Crystal, Symmetry, Method, Voigt–Reuss–Hill shear modulus [GPa], Modulus of elasticity (Hill average) [GPa], Elastic tensor component C11 [GPa], Elastic tensor component C12 [GPa], Elastic tensor component C13 [GPa], Elastic tensor component C33 [GPa]
Cd2SnSiAs4, No. 121, PET-MAD-S 1.6 (machine-learned potential), 28.01, 72.33, 79.05, 44.87, 45.76, 88.87